Relaxed structures from a DFT study of an O vacancy near the interface of GeO2 on Ge(110)

They can include metastable forms and reference structures, such as a clean host or a free molecule. Learned potentials proposed many of the starting structures, and made any amorphous part.

A periodic cell (Ge254H8O141), relaxed in HSE06:
403
Lattice="11.3532 12.0419 0 -11.3532 12.0419 0 -0.2367 0.3268 27.2834" pbc="T T T"
Ge 2.621 6.156 0.721
Ge -8.584 14.146 0.699
Ge 2.767 14.147 0.698
Ge -2.885 18.174 0.747
Ge -2.885 6.127 0.754
Ge -8.698 10.079 0.812
Ge -2.956 10.116 0.802
Ge 2.652 10.073 0.791
Ge 8.393 10.111 0.8
Ge -10.027 12.176 0.849
Ge 1.329 12.172 0.842
Ge 2.614 18.207 0.771
Ge 1.32 4.073 0.9
Ge -4.273 12.163 0.924
Ge 7.085 12.162 0.922
Ge -4.093 16.028 0.879
Ge 7.249 16.03 0.884
Ge 1.316 16.116 0.885
Ge -4.301 8.11 1.046
Ge 1.194 8.128 1.011
Ge 7.038 8.108 1.03
Ge -2.701 13.992 0.958
Ge 8.647 14 0.972
Ge 1.19 20.181 1.048
Ge 4.224 6.098 2.696
Ge -7.105 14.161 2.708
Ge 4.248 14.161 2.707
Ge 4.227 18.144 2.722
Ge -1.481 6.103 2.83
Ge -7.194 10.103 2.818
Ge -1.534 10.137 2.832
Ge 4.158 10.101 2.802
Ge -5.772 12.11 2.837
Ge 5.582 12.109 2.832
Ge -5.641 16.142 2.81
Ge 5.709 16.143 2.819
Ge -1.485 18.15 2.826
Ge -1.543 22.18 2.837
Ge -11.368 12.085 2.913
Ge -0.01 12.086 2.906
Ge -0.018 16.17 2.937
Ge -1.357 2.087 2.967
Ge -0.013 4.127 2.956
Ge -5.733 8.114 2.995
Ge -0.122 8.135 3.023
Ge 5.615 8.111 2.985
Ge -1.357 14.127 2.958
Ge -0.13 20.183 3.049
Ge 2.837 6.104 4.783
Ge -4.338 12.131 4.839
Ge 7.013 12.133 4.84
Ge -8.538 14.144 4.757
Ge 2.817 14.145 4.755
Ge 2.836 18.147 4.8
Ge 1.415 4.116 4.924
Ge -2.893 6.101 4.862
Ge 1.392 8.101 4.926
Ge -8.545 10.102 4.869
Ge -2.908 10.136 4.86
Ge 2.809 10.103 4.855
Ge 8.439 10.137 4.864
Ge -9.939 12.112 4.886
Ge 1.416 12.114 4.879
Ge -2.896 14.131 4.864
Ge 8.459 14.132 4.874
Ge -4.314 16.145 4.871
Ge 7.041 16.145 4.877
Ge 1.414 16.158 4.9
Ge -2.898 18.145 4.855
Ge 1.392 20.144 4.943
Ge -4.307 8.114 4.975
Ge 7.039 8.113 4.967
Ge 4.223 6.113 6.834
Ge -1.461 10.122 6.847
Ge -5.73 12.137 6.848
Ge 5.625 12.14 6.849
Ge -7.154 14.141 6.807
Ge 4.202 14.144 6.806
Ge 4.227 18.157 6.846
Ge -1.457 2.096 6.866
Ge -0.035 4.106 6.916
Ge -1.463 6.105 6.88
Ge -0.044 8.108 6.902
Ge -7.125 10.112 6.871
Ge 4.226 10.116 6.861
Ge -11.392 12.128 6.869
Ge -0.038 12.132 6.861
Ge -1.459 14.139 6.855
Ge -5.724 16.141 6.868
Ge -0.038 16.149 6.881
Ge 5.633 16.143 6.875
Ge -1.467 18.148 6.87
Ge -0.047 20.149 6.915
Ge -1.465 22.162 6.85
Ge -5.705 8.109 6.978
Ge 5.64 8.11 6.969
Ge 2.796 6.113 8.846
Ge 2.783 10.118 8.847
Ge -4.284 12.137 8.824
Ge 7.075 12.14 8.825
Ge -8.584 14.14 8.818
Ge 2.777 14.145 8.818
Ge 1.369 4.12 8.941
Ge -2.854 6.106 8.921
Ge 1.367 8.107 8.895
Ge -8.567 10.111 8.858
Ge -2.874 10.118 8.861
Ge 8.476 10.117 8.864
Ge -9.99 12.123 8.88
Ge 1.365 12.131 8.871
Ge -2.866 14.145 8.857
Ge 8.494 14.149 8.867
Ge -4.29 16.147 8.862
Ge 7.068 16.149 8.871
Ge 1.371 16.165 8.889
Ge -2.865 18.151 8.905
Ge 2.802 18.158 8.854
Ge 1.366 20.146 8.907
Ge -4.281 8.103 8.981
Ge 7.061 8.105 8.973
Ge -7.107 10.103 10.827
Ge 4.242 10.113 10.814
Ge -5.731 12.13 10.789
Ge 5.633 12.13 10.791
Ge -7.146 14.143 10.798
Ge 4.22 14.144 10.802
Ge -5.731 16.144 10.837
Ge -1.434 2.135 10.866
Ge 4.206 6.1 10.862
Ge -0.024 8.116 10.912
Ge -1.455 10.106 10.858
Ge -0.057 12.131 10.876
Ge -1.441 14.176 10.851
Ge -0.038 16.179 10.904
Ge 5.632 16.15 10.851
Ge 4.212 18.147 10.875
Ge -0.03 20.158 10.923
Ge -1.462 22.144 10.864
Ge -0.06 24.168 10.884
Ge -0.024 4.133 10.994
Ge -1.484 6.12 10.986
Ge -5.7 8.097 11.006
Ge 5.635 8.103 10.994
Ge -1.498 18.166 10.964
Ge -4.202 12.14 12.682
Ge 7.162 12.135 12.69
Ge -2.871 10.089 12.85
Ge -8.449 10.152 12.848
Ge 2.91 10.153 12.84
Ge -9.942 12.092 12.842
Ge 1.42 12.096 12.831
Ge -8.56 14.113 12.801
Ge 2.796 14.122 12.795
Ge -2.895 14.182 12.81
Ge 8.466 14.181 12.818
Ge 2.805 6.108 12.885
Ge 1.457 8.151 12.873
Ge 8.483 10.078 12.863
Ge -4.417 16.144 12.895
Ge 1.368 16.125 12.917
Ge 6.956 16.148 12.907
Ge 2.795 18.149 12.887
Ge 1.45 20.191 12.89
Ge -2.936 6.1 13.019
Ge -2.985 18.154 12.978
Ge 1.382 4.079 13.052
Ge -4.347 8.136 13.109
Ge 6.973 8.146 13.097
Ge -5.482 12.299 14.698
Ge 5.873 12.304 14.697
Ge -1.49 1.982 14.81
Ge -0.031 8.096 14.809
Ge -1.464 10.054 14.828
Ge -6.992 10.379 14.845
Ge 4.36 10.383 14.844
Ge -0.049 12.022 14.781
Ge -1.495 13.993 14.803
Ge -7.152 14.071 14.788
Ge 4.209 14.085 14.788
Ge -0.04 20.119 14.828
Ge -1.461 22.095 14.847
Ge -0.062 24.074 14.791
Ge -0.159 16.053 14.87
Ge -5.917 16.188 14.891
Ge 5.45 16.197 14.895
Ge -1.454 18.127 14.908
Ge -1.401 6.067 14.977
Ge 4.13 6.248 14.954
Ge 4.136 18.288 14.955
Ge -0.091 3.986 15.11
Ge -5.836 8.257 15.191
Ge 5.51 8.261 15.21
H -2.342 10.034 16.081
H 9.004 10.041 16.093
O -8.198 10.718 16.086
O 3.14 10.72 16.072
O -4.311 12.386 16.07
O 7.034 12.39 16.081
O -8.312 13.69 16.092
O 3.109 13.684 16.128
O -4.621 16.037 16.095
O 6.73 16.083 16.12
O 2.874 6.218 16.232
O 0.863 8.288 16.339
O 0.788 11.988 16.344
O 3.005 18.266 16.325
O -10.572 11.946 16.35
O 0.828 16.113 16.351
O 0.803 20.158 16.393
O -2.272 6.399 16.501
O -2.271 18.381 16.477
Ge -8.891 12.17 16.741
Ge 2.472 12.177 16.74
Ge -2.889 13.269 16.668
Ge 8.467 13.269 16.661
O -5.234 8.174 16.87
O 6.141 8.183 16.878
Ge 2.042 7.394 17.226
H -5.002 11.431 17.21
H 6.334 11.438 17.225
Ge 2.027 19.333 17.29
Ge 0.226 3.638 17.556
O -5.714 10.903 17.622
O 5.628 10.903 17.64
O -0.218 1.96 17.711
O -2.127 12.07 17.74
O 9.24 12.091 17.745
O -0.239 13.977 17.755
Ge -4.451 15.749 17.803
Ge 6.922 15.761 17.819
O -3.367 14.41 17.908
O 8.004 14.421 17.897
Ge 0.242 15.625 17.918
O 3.058 8.544 18.024
Ge -2.208 17.862 18.137
O 2.924 20.585 18.081
Ge -2.175 5.836 18.151
Ge -5.252 9.343 18.199
Ge 6.107 9.347 18.215
O -0.978 4.613 18.383
O -8.614 12.29 18.445
O 2.724 12.288 18.449
O 1.284 6.468 18.483
O -1.09 16.587 18.455
O -3.779 17.182 18.518
O 1.307 18.359 18.54
O 1.638 3.719 18.594
O -3.727 5.125 18.553
O -5.94 15.264 18.562
O 5.444 15.262 18.593
O -3.633 9.278 18.849
Ge -0.934 12.765 18.811
Ge 10.438 12.821 18.793
O 7.73 9.293 18.858
O 1.528 15.646 19.075
O -1.864 19.174 19.239
O -1.861 7.135 19.279
Ge 2.049 5.194 19.408
O 3.799 5.314 19.385
O 0.151 11.536 19.39
O 0.157 23.623 19.383
O 3.817 17.316 19.474
O -6.274 9.076 19.587
O 5.103 9.072 19.617
Ge 2.08 17.204 19.604
Ge -7.984 8.886 19.731
Ge 3.392 8.861 19.714
Ge -9.517 11.735 19.825
Ge 1.834 11.706 19.823
Ge -3.09 8.123 20.027
Ge -6.607 16.019 19.983
Ge 4.791 15.983 20.036
Ge -3.075 20.163 20.017
O -1.478 1.69 20.152
O -1.48 13.693 20.165
O 2.442 10.17 20.341
O -4.42 7.082 20.436
O -8.898 10.213 20.376
O -4.405 19.121 20.424
O 3.096 7.598 20.862
O -7.743 15.114 20.922
O 3.123 19.673 20.902
O 1.456 5.369 21.039
O 3.674 15.073 20.989
O -5.252 16.419 20.994
O 6.146 16.407 21.032
O 1.97 12.828 21.143
O -9.389 12.869 21.134
O 1.499 17.468 21.217
O 7.537 12.765 21.34
O -3.808 12.737 21.352
O -2.609 8.969 21.48
O -2.57 20.986 21.474
O -6.646 12.605 21.643
Ge 9.019 13.627 21.637
Ge -4.686 17.926 21.629
Ge -4.679 5.892 21.651
O 4.697 12.531 21.669
Ge -2.328 13.596 21.656
Ge -8.012 13.66 21.834
Ge 1.91 6.834 21.87
Ge 3.348 13.607 21.855
Ge 1.968 18.958 21.975
O -2.662 3.207 22.107
O 0.495 7.821 22.118
O -2.657 15.218 22.12
O -5.083 10.405 22.226
O 6.311 10.386 22.198
O 0.552 19.945 22.193
Ge 6.254 12.13 22.325
Ge -5.119 12.152 22.33
O -6.014 6.515 22.595
O 5.349 6.521 22.585
O -3.285 5.719 22.696
O -3.289 17.737 22.667
Ge -3.656 9.542 22.77
Ge 7.734 9.531 22.756
O -1.284 12.954 22.885
O 10.054 12.996 22.882
O 0.008 10.464 22.999
O 0.035 22.571 23.036
O 2.592 6.379 23.415
Ge -2.734 4.25 23.475
Ge 0.223 8.829 23.507
O 2.89 13.927 23.507
O -8.461 13.97 23.49
Ge -2.729 16.286 23.471
O 2.661 18.52 23.515
Ge 0.249 20.949 23.576
O -2.799 10.737 23.675
O 8.57 10.747 23.651
Ge -1.228 11.456 23.732
Ge 10.12 11.505 23.736
O -4.153 8.277 23.834
O 7.23 8.274 23.829
O -4.973 12.795 23.948
O 6.399 12.771 23.944
Ge -5.616 7.362 24.049
Ge 5.763 7.365 24.035
O -1.172 4.505 24.201
O -1.166 16.555 24.195
O -1.216 8.322 24.393
O 4.557 15.941 24.376
O -6.794 15.96 24.38
O -1.198 20.417 24.433
O -6.91 8.413 24.594
O 4.451 8.398 24.566
O 1.562 8.639 24.637
O -3.916 15.788 24.653
O 7.429 15.787 24.652
O 1.573 20.774 24.726
O 1.753 4.257 24.847
Ge -8.287 15.139 24.773
Ge 3.06 15.124 24.766
O 1.747 16.285 24.811
Ge 2.011 6.952 24.948
H -7.369 12.281 25.01
H 3.994 12.28 25.006
Ge 2.036 19.09 25.026
O 0.185 2.159 25.179
O 0.177 14.179 25.161
Ge 0.065 3.913 25.277
O -5.245 6.188 25.269
Ge -5.898 12.192 25.319
Ge 5.465 12.181 25.313
Ge 0.069 15.93 25.254
Ge -5.396 16.508 25.254
Ge 5.947 16.499 25.255
O -5.219 18.237 25.26
O -0.855 11.63 25.415
O 10.462 11.666 25.426
O 0.413 6.33 25.463
O 0.444 18.426 25.488
O -5.376 10.53 25.61
O 5.969 10.514 25.607
Ge -0.914 7.433 25.867
Ge -0.903 19.5 25.893
Ge 4.74 9.345 26.014
Ge -6.596 9.361 26.036
O 3.051 6.69 26.323
Ge -0.498 13.074 26.346
O -8.128 14.349 26.328
O 3.219 14.349 26.328
Ge -0.502 1.057 26.36
O 3.068 18.784 26.393
O -2.281 6.551 26.452
O -2.27 18.601 26.451
O 3.354 10.248 26.559
O -7.973 10.268 26.595
H -2.31 10.408 26.845
H 9.042 10.408 26.845
O -5.424 13.023 26.77
O 5.939 13.015 26.763
O -2.012 13.857 26.791
O 9.342 13.888 26.802
O -5.595 16.114 26.928
O 5.754 16.103 26.93
O -0.24 4.225 26.982
O -0.23 16.268 26.954
O -0.39 8.533 27.113
O -5.945 8.302 27.232
O 5.383 8.297 27.226
O -0.404 20.586 27.163
